ωB97M-V//ωB97X-D3(BJ) run on prereaction complex for gas-phase formation of Ru(SiH₂Cl)Cl₃(CO)₂ from RuCl₂(CO)₂ and SiH₂Cl₂ by oxidative addition (OA), S = 0 (remark: not checked against measurements) finished: enthalpy at 298 K relative to the separated reactants = -77.1 kJ/mol
r²SCAN run on tetragonal Ti₂CN [I4₁/amd], interstitial Be (Beᵢ), ordered alloy (remark: not checked against measurements) finished: solution energy (against bulk Be) = 3.47 eV
HSE06 ΔSCF on r2SCAN geometries run on amorphous InGaZnO₄ quenched at 270 K/ps, O atom (neighbours Zn at 1.91 Å (which has 4 O), In at 2.11 Å (5 O), In at 2.15 Å (3 O); 3.48 Å from the defect) at an O vacancy with one H 4.0 Å away (charge -1; as H on metal; the missing O was bonded to 2 In and 1 Ga; the metals nearest to the vacant site are Zn at 1.7 Å, In at 2.0 Å, In at 2.5 Å, Zn at 3.0 Å and Ga at 3.5 Å) (remark: not checked against measurements; a learned potential made the glass; it may ionize in a larger cell; metals trap two of the electrons, and in HSE06 such forms are almost never as stable as charge +1; without the cell's charged background, about 0.2 eV higher per unit of positive charge) finished: core-level O 1s binding-energy shift (relative to its element's mean in the defect-free film) = -1.56 eV
r2SCAN+rVV10 run on Ge-doped wurtzite ZnO with Ge on 4.17% of cation sites and charge-compensating vacancies on 4.17% of cation sites, no applied stress, one quasirandom Zn₄₄Ge₂O₄₈ supercell, single-domain homogeneous reversal by way of the h-BN-type structure (remark: not checked against measurements) finished: switching barrier = 79.1 meV per formula unit, energy of the reversed state relative to the start, with the dopants left in place = 0.0 meV per formula unit, spontaneous polarization (half the charge switched along c) = 84.7 μC/cm²
r²SCAN run on Ir self-interstitial migration along the CsCl-type IrAl Σ3[11̄0](112) STGB (remark: not checked against measurements) finished: migration barrier in the easiest direction minus the bulk's, plus the segregation energy = -2.05 eV
LAK ΔSCF on r2SCAN geometries run on amorphous In-Ga oxide (In:Ga = 1:1), O atom (neighbours Ga at 1.90 Å (which has 3 O), In at 2.10 Å (6 O), In at 2.17 Å (6 O); 2.13 Å from the defect) at an O vacancy (charge 0; the missing O was bonded to 1 In and 2 Ga; nearest metals Ga at 1.5 Å, Ga at 1.7 Å, In at 2.3 Å, In at 3.5 Å and In at 3.6 Å) (remark: not checked against measurements; a learned potential made the glass) finished: core-level O 1s binding-energy shift (relative to its element's mean in the defect-free film) = -0.80 eV
HISS run on Si vacancy near the pseudomorphic Si₀.₅Ge₀.₅/Si(001) interface, 2.0 Å into the Si from interface 1, at a site bonded to 4 Si, Fermi level at the VBM of Si0.5Ge0.5, against Si (remark: one site in one model; a nearby site is lower; a lower state of another sort isn't counted; not checked against measurements) finished: formation energy (charge +2) = 5.18 eV, formation energy (charge +1) = 4.85 eV, formation energy (charge 0) = 4.68 eV, formation energy (charge -1) = 5.08 eV
RPBE on rescaled r2SCAN geometries run on Ni3Si [Pm-3m], interstitial Cl, most stable site, Cl taken from Cl2 gas (remark: not checked against measurements; the small cell strains the interstitial, raising its energy) finished: solution energy (without zero-point energy) = 6.15 eV, solution energy (with zero-point energy from r2SCAN) = 6.19 eV
PBEsol (partly with r2SCAN force constants) + T-matrix run on alpha-Al₂O₃, Zn dopant on an Al site (Zn_Al), charge state -1 (remark: not checked against measurements; the defect's scattering is probably a little low; a charged defect's resonance can depend on the cell's size) finished: lowest resonant phonon-scattering frequency (sharp or broad, from the scattering phase shifts) = 4.3 THz
r²SCAN run on hexagonal VSi₂ [P6₂22], V_Si–He complex, He in a Si vacancy surrounded by 7 Si and 5 V, vacancy creation included, He supplied as gas, removed Si to pure Si (remark: not checked against measurements) finished: solution energy (without zero-point energy) = 4.23 eV, solution energy (with zero-point energy) = 4.31 eV
HSE06 run on SiO2 on Si3N4, added Se atom (bonded to 2 Si at 2.27 to 2.29 Å and 1 N at 2.33 Å; 5.5 Å into the amorphous Si3N4 from the interface) at an N dangling bond (backed by two Si) with Se in place of the N (charge +1; spin moment 1 μB; 5.5 Å into the amorphous Si3N4 from the interface) in a stack (remark: one small model of the interface) finished: intrinsic-atomic-orbital (IAO) charge of Se (ground state) = 0.00 e
scalar-relativistic PBE0 run on an isolated pair of neutral Os and Tl atoms, lowest electronic state found, spin-unrestricted (remark: unlike r2SCAN's) finished: net number of unpaired spins (1.8 Å apart) = 3
PBE0-D3(BJ)//ωB97X-D3(BJ) run on the reactant complex of the gas-phase protolysis Nb(CH3)3Cl2 + HCOOH → Nb(HCOO)(CH3)3Cl + HCl, singlet (remark: not checked against measurements) finished: enthalpy at 298 K relative to the separated reactants = -29.3 kJ/mol
PBE0-D3(BJ)//ωB97X-D3(BJ) run on product adduct in the gas-phase ligand-exchange reaction of GeCl₃CH₃ with Al(CH₃)₃ to give GeCl₂(CH₃)₂ and Al(CH₃)₂Cl, S = 0 (remark: not checked against measurements) finished: enthalpy at 298 K relative to the separated reactants = -155.7 kJ/mol
harmonic transition-state theory on RPBE//rev-vdW-DF2 run on the reaction AlH(CH3)2* → AlH(CH3)* + CH3* on Al/Rh-terminated RhAl(110) precovered with 5.9 Cl per nm², 1.01 nm² cell (remark: a bond is so stretched that an adsorbate may be little more than its pieces; the layer rearranges into a higher form than its reference, and a lower one may exist; it may split as it lands; no saddle, and the path may rise further) finished: log10 of the forward rate constant in s⁻¹ (200 °C) = 8.2, log10 of the forward rate constant in s⁻¹ (300 °C) = 9.0, log10 of the forward rate constant in s⁻¹ (400 °C) = 9.5
r2SCAN+rVV10//rev-vdW-DF2 run on reaction Hf(CH3O)(MeCp)2* → Hf(CH3O)(MeCp)* + (MeCp)* on Hf/N-terminated HfN(100) (remark: this method puts whole depositions too far uphill) finished: reaction energy (each species adsorbed separately) = -0.55 eV